{"formula": "ordered Mg₀.₅Zn₀.₅Se", "sg": "P3m1, no. 156", "case": "point defect Al_Zn", "xc": "r2SCAN+rVV10 with HSE06 band edges", "E(0/+) - E_VBM [eV]": 2.74, "E_CBM - E(0/+) [eV]": 0.03}
{"formula": "zinc-blende indium(III) arsenide", "case": "point defect Cd_In", "xc": "HSE06", "E(-/0) - E_VBM [eV]": 0.02, "E_CBM - E(-/0) [eV]": 0.40, "experiment": "InAs (F-43m): defect level above the valence band = 0.02 eV (for Cd, acceptor)"}
{"formula": "HfSiO₄ (hafnium orthosilicate)", "sg": "I4₁/amd, no. 141", "case": "point defect Asᵢ", "xc": "HSE06", "E(3+/5+) - E_VBM [eV]": 1.87, "E_CBM - E(3+/5+) [eV]": 5.36, "E(+/3+) - E_VBM [eV]": 3.30, "E_CBM - E(+/3+) [eV]": 3.93, "E(0/+) - E_VBM [eV]": 4.19, "E_CBM - E(0/+) [eV]": 3.04}
{"formula": "ordered Mg₀.₇₅Hg₀.₂₅Te", "sg": "P-43m, no. 215", "case": "point defect V_Te", "xc": "HSE06", "remark": "further charges may be stable", "E(0/2+) - E_VBM [eV]": 1.15, "E_CBM - E(0/2+) [eV]": 0.83}